DFT results

formula & space group & case & functional & remark & result \\
\hline
YAlO3 & R-3c & ε = +1.5% along [0001], all other strain components zero & DFT-PBE & - & strain-induced change in total energy 2.505 meV atom⁻¹; stress along the uniaxial loading direction (positive for tension) 5.090 GPa \\
Cd2SSe & P3m1 & biaxially strained by +2.25% in the (0001) plane & DFT-PBEsol & - & strain-induced change in total energy 6.952 meV atom⁻¹; mean biaxial stress (tension positive) 1.871 GPa \\
Lu2ScIn9 & P-3m1 & biaxially strained by -2.4% in the (11-20) plane & DFT-PBE & doubtful & strain-induced change in total energy 8.838 meV atom⁻¹ \\
Li2PdH4 & I4/mmm & biaxially strained by -1.5% in the (001) plane & MACE-MPA-0 (machine-learned potential) & - & strain-induced change in total energy 1.181 meV atom⁻¹; mean biaxial stress (tension positive) -1.311 GPa \\
K2Mn2O3 & P2_1/c & biaxially strained by -0.75% in the (100) plane & PET-OMat-S (machine-learned potential) & - & strain-induced change in total energy 0.539 meV atom⁻¹; mean biaxial stress (tension positive) -0.698 GPa \\
Cs2CrCl4 & I4/mmm & +2% biaxial strain in the (001) plane & SevenNet-l3i5 (machine-learned potential) & - & strain-induced change in total energy 2.619 meV atom⁻¹; mean biaxial stress (tension positive) 0.637 GPa \\
Ga2SeS & - & sheet, -1% biaxial strain in its plane & DFT (LDA) & - & strain-induced change in total energy 2.210 meV atom⁻¹; average in-plane stress σ_2D (+ tensile, − compressive) -1.128 N/m \\
AgInBi2 & Immm & biaxially strained by +2% in the (001) plane & DFT-PBE & doubtful & strain-induced change in total energy 3.241 meV atom⁻¹ \\
Ag3Cu5O4 & Cm & under biaxial strain of +3% in the (001) plane, other dimensions fixed & CHGNet 0.3.0+D3(BJ) (machine-learned potential) & - & strain-induced change in total energy 14.95 meV atom⁻¹; mean biaxial stress (tension positive) 4.921 GPa \\
Zn2SSe & P3m1 & uniaxial [11-20] strain of -0.75% & DFT-PBE & - & strain-induced change in total energy 0.346 meV atom⁻¹; stress along the uniaxial loading direction (positive for tension) -0.605 GPa \\
HfSn3S3Se5 & Pm & biaxially strained by -0.75% in the (001) plane & PBE+D3(BJ) & - & strain-induced change in total energy 1.144 meV atom⁻¹; mean biaxial stress (tension positive) -0.987 GPa \\
Ge2Si3 & C2/m & biaxially strained by -2.4% in the (001) plane & Tersoff (force field) & - & strain-induced change in total energy 12.37 meV atom⁻¹; mean biaxial stress (tension positive) -3.998 GPa \\
α-LiAlO2 & R-3m & uniaxial [0001] strain of -0.5% & DFT-PBE & - & strain-induced change in total energy 0.230 meV atom⁻¹; stress along the uniaxial loading direction (positive for tension) -1.259 GPa \\
HfNbC2 & P4/mmm & -1.6% biaxial strain in the (100) plane & PET-MAD-S 1.6 (machine-learned potential) & - & strain-induced change in total energy 10.65 meV atom⁻¹; mean biaxial stress (tension positive) -9.331 GPa \\
TiNb2TaC4 & P2/m & under biaxial strain of +2.4% in the (100) plane, other dimensions fixed & PET-OMat-S (machine-learned potential) & - & strain-induced change in total energy 25.08 meV atom⁻¹; mean biaxial stress (tension positive) 14.47 GPa \\
ZrTiO4 & Cmmm & ε = +3% along [001], all other strain components zero & MACE-MPA-0 (machine-learned potential) & - & strain-induced change in total energy 12.77 meV atom⁻¹; stress along the uniaxial loading direction (positive for tension) 11.11 GPa \\
LaY2LuO6 & Cm & biaxially strained by +1.5% in the (100) plane & DFT-PBE & - & strain-induced change in total energy 4.846 meV atom⁻¹; mean biaxial stress (tension positive) 3.629 GPa \\
MnFeGa2F10 & C2/m & biaxially strained by +3% in the (001) plane & MACE-MPA-0 (machine-learned potential) & - & strain-induced change in total energy 9.400 meV atom⁻¹; mean biaxial stress (tension positive) 3.680 GPa \\
Ba2SnTiO6 & Fm-3m & uniaxial [110] strain of -1% & PET-MAD-S 1.6 (machine-learned potential) & - & strain-induced change in total energy 1.151 meV atom⁻¹; stress along the uniaxial loading direction (positive for tension) -2.766 GPa \\
Si2GeO6 & C222 & biaxially strained by +1.5% in the (001) plane & SevenNet-l3i5 (machine-learned potential) & - & strain-induced change in total energy 2.403 meV atom⁻¹; mean biaxial stress (tension positive) 1.731 GPa \\
In2Ga5As7 & P1 & +2.4% biaxial strain in the (100) plane & DFT-PBE & doubtful: it relaxed to a cell whose proportions differ from the given one's by over 8% & strain-induced change in total energy 9.775 meV atom⁻¹; mean biaxial stress (tension positive) 2.564 GPa \\
V2HfTa2C5 & Immm & +1.6% biaxial strain in the (010) plane & PET-OMat-S (machine-learned potential) & - & strain-induced change in total energy 10.20 meV atom⁻¹; mean biaxial stress (tension positive) 9.161 GPa \\
HfZrS2Se2 & - & two-dimensional (2D) nanosheet, under an in-plane biaxial strain of -1.5% & DFT-PBE & - & strain-induced change in total energy 5.030 meV atom⁻¹; average in-plane stress σ_2D (+ tensile, − compressive) -1.366 N/m \\
In4Te2SeS & Cm & under biaxial strain of -2.25% in the (100) plane, other dimensions fixed & PET-OMat-S (machine-learned potential) & - & strain-induced change in total energy 6.029 meV atom⁻¹; mean biaxial stress (tension positive) -1.445 GPa \\